Calculated properties

Task: estimate the DFT (r2SCAN) result for As1 Cl1 Hf1 O4 in #12.
Answer: magnetic moment per atom 0.00 μB per atom